O diffusion along the Σ5 (001) twist grain boundary in bcc W / RPBE (remark: the same calculation in r2SCAN missed its lab check) / ΔE_sub of O relative to the most stable O state there: 1.02 eV / ΔE(O_i) relative to the most stable O state there: 0.00 eV